* trigonal lithium niobate, indium dopant on a niobium site (In_Nb): r²SCAN indium Bader net charge at a total defect charge of 0 2.02 e
* rutile titanium dioxide (space group P42/mnm), indium dopant on a titanium site (In_Ti): r²SCAN indium Bader net charge at a total defect charge of +1 2.02 e